Simulation summary

| Crystal | Symmetry | Case | Theory | Remark | Result |
|---|---|---|---|---|---|
| NiCo₂Hf₃Si₃ | P3m1, trigonal | - | r²SCAN | - | average volume per atom 16.1 Å^3/atom |
| Y2Pt2In | P4/mbm | (100) surface, 15.4 Å film | SCAN+rVV10 | - | calculated electronic band gap 0.00 eV |
| Al₂Pu | Fd3̄m, cubic | hafnium substitutional on plutonium (HfPu), 1/16 substitution | PBEsol | - | substitutional energy 0.41 eV |
| FeTlRb₂O₄ | I4̄, tetragonal | - | r²SCAN | not the ground state | magnetic moment 0.62 μB per atom |
| AlGa₂As₃ | I4̄m2, tetragonal | silicon substitutional on gallium (SiGa), -1.2% biaxial strain in the (001) plane, 1/10 doping | LDA | - | calculated largest energy gap near the Fermi level 0.692 eV; calculated E_gap (HOMO-LUMO) 0.000 eV |
| TaMoS3Se | P3m1 | As substituting for Se (next to 3 Ta), 1 in 6 | r2SCAN+D3(BJ) | - | DOS near E_F (about ±0.4 eV) 0.360 states/eV per atom |
| GaMnGe | I4/mmm, tetragonal | neutral gallium vacancy (VGa), cell size N_atoms = 30 | PBEsol+DMFT | - | long-time d-shell moment in the paramagnet (maximum over sites) 2.704 μ_B; largest instantaneous d-electron local moment 3.082 μ_B |
| TiNbMnRu | F-43m | (110) surface, 6.5 Å film | r2SCAN+rVV10 | doubtful | vacuum work function 4.57 eV |
| NiPd₂CoFe₄(110) | P4mm, tetragonal | film 3.7 angstroms in thickness | PBEsol | - | DOS near E_F (about ±0.2 eV) 0.979 states/eV per atom; degree of spin polarisation around E_F -60.83 %; maximum site-projected spin moment 3.068 μ_B |
| AlRu₂Ta₃(110) | P4/mmm, tetragonal | film 8.4 angstroms in thickness | r2SCAN+SOC | - | vacuum work function 4.54 eV |
| orthorhombic lanthanum titanium trioxide | - | cadmium substitutional on lanthanum (CdLa), doped with 12.5% cadmium | PBEsol | - | DOS near E_F (about ±0.4 eV) 0.398 states/eV per atom |
| Hf₂Al₂Ti₂C₅ | R3̄m, rhombohedral | neutral hafnium vacancy (VHf), cell size N_atoms = 33 | vdW-DF | doubtful: the average over energy may be far from the value at the Fermi level itself, and can even change the other way | DOS near E_F (about ±0.4 eV) 0.208 states/eV per atom |
| AlIn₄N₂As₃ | P1, triclinic | neutral nitrogen self-interstitial (Nᵢ), cell size N_atoms = 30 | r²SCAN | - | DOS near E_F (about ±0.4 eV) 0.209 states/eV per atom |
| Heusler GaNi₂Sc(110) | - | film 6.3 angstroms in thickness | HSE06 | - | vacuum work function 4.02 eV |
| GaInS₂ | Cm, monoclinic | - | rev-vdW-DF2 | doubtful: it relaxed to a cell whose proportions differ from the given one's by over 8% | average volume per atom 22.2 Å^3/atom |
| GeSc2Te4 | R3m | P substituting for Te (site 1 of 4), 6.25% P | LDA | - | DOS near E_F (about ±0.4 eV) 0.250 states/eV per atom |
| Al₃CuCo | R3m, rhombohedral | neutral aluminum vacancy (VAl) (next to 3 Co), cell size N_atoms = 35 | PBEsol | - | DOS near E_F (about ±0.4 eV) 0.715 states/eV per atom; degree of spin polarisation around E_F -32.82 %; net spin magnetic moment per cell 7.083 μ_B; maximum site-projected spin moment 1.251 μ_B |
| AlNb₂TaB₈ | P6/mmm, hexagonal | titanium substitutional on tantalum (TiTa), 1/4 substitution | r²SCAN | - | DOS near E_F (about ±0.4 eV) 0.239 states/eV per atom |
| MgZnSnO4 | Cm | F substituting for O (site 5 of 6), 1 in 16 | r²SCAN | - | substitutional energy 0.14 eV |
| PtIr₃Nb₄Ca₂ | Amm2, orthorhombic | - | BEEF-vdW | - | formation energy -0.41 eV/atom |
| ScY₂Te₂(100) | P4/mbm, tetragonal | film 12.0 angstroms in thickness | HSE12s | - | vacuum work function 3.49 eV |
| FeTi2O5 | Cmcm | (001) surface, 15.0 Å film | HSE06 | - | ⟨d_NN⟩ 1.851 Å; vertical distance between the film's topmost and bottommost nuclei 14.13 Å; minimum nearest-neighbour distance 1.677 Å |
| NaK₄At₅ | R3̄m, rhombohedral | neutral astatine-on-potassium antisite (AtK) (site 2 of 2), relative to the pure elements, supercell of 30 atoms | r²SCAN | - | ΔE_f 3.82 eV |
| Hf₅CN₄(100) | C2/m, monoclinic | film 4.6 angstroms in thickness | PBEsol | - | surface energy σ 2.98 J m⁻² |